First-principles data

At the DFT (PBEsol) level, ordered BaZr0.5Hf0.5O3 [#225] shows a computed Eg (direct) of 3.343 eV.